When W2Si3C5 in I-4m2 is calculated with PET-OMAD-S (machine-learned potential), the volume is 11.3 Å³ per atom. When Si3As4 in P31c is calculated with HSE03, the theoretical smallest direct gap is 0.597 eV. We ran GGA-PBEsol on Cu2FCl in P4/mmm (at 4 GPa) (remark: doubtful) and found that its density of states within about 0.2 eV of the Fermi level is 0.044 states/eV per atom. When ZrNb3Si4 in Pm is calculated with PET-OMat-S (machine-learned potential), the bulk modulus is 173 GPa. When BaCaAu2Si2 in Pmm2 is calculated with PET-MAD-S 1.6 (machine-learned potential), the energy of formation is -0.65 eV per atom. When ErTaC2 in R-3m is calculated with SevenNet-0 (machine-learned potential), the shear modulus (Hill average) is 100.3 GPa, the Young's modulus (Hill average) is 256.7 GPa, the elastic constant C11 is 310.6 GPa, the elastic constant C12 is 106.3 GPa, the elastic constant C13 is 145.2 GPa and the elastic constant C33 is 346.6 GPa. We ran WC on ScAlO3 in R-3 (remark: doubtful) and found that its hole mass (harmonic mean over directions) is 2.086 m_e. We ran SevenNet-0+D3(BJ) (machine-learned potential) on Ga2AsSb in Pmc2_1 (uniaxial strain ∥ [100]: -2%) and found that its energy relative to the unstrained cell is 1.704 meV/atom and its uniaxial stress, positive in tension is -1.068 GPa. When H4NF in P6_3mc is calculated with r²SCAN, the lowest optical phonon at the zone centre (negative if imaginary) is 55.40 cm⁻¹, the mean electronic relative permittivity is 1.741, the long-wavelength refractive index (mean over directions) is 1.319 and the birefringence (extraordinary less ordinary index) is 0.001. In the lab, H4NF (P63mc) shows a refractive index of 1.315 (solid, at 589 nm). When MgZn3O4 in P3m1 (+0.5% biaxial strain in the (0001) plane) is calculated with LDA, the energy relative to the unstrained cell is 0.378 meV/atom and the mean in-plane stress, positive in tension is 1.016 GPa. We ran PBE0@PBE on high quartz (SiO2) ((0001) biaxial strain, ε∥ = +1%, ε⊥ = 0) and found that its theoretical band gap is 8.12 eV. As measured, unstrained SiO2 (phase not stated) has a band gap of 9.0 eV (300 K). We ran r²SCAN on CaSrTi2O6 in Amm2 (remark: without LO-TO splitting) and found that its top optical phonon is 788 cm⁻¹.